{"formula": "gallium monoarsenide", "case": "substitutional sulfur on the arsenic site neighboring an interstitial hydrogen atom, charge +1, spin 1/2, about C3v symmetry, nucleus: As with 4 Ga at 2.44 to 2.45 Å, 8.52 Å from the atom with the most spin, mean of 3 alike", "xc": "r²SCAN on HSE06 geometries", "remark": "this charge is never the stable one; rough, as it's sensitive to the k-mesh", "⁷⁵As NQCC [MHz]": -5.31}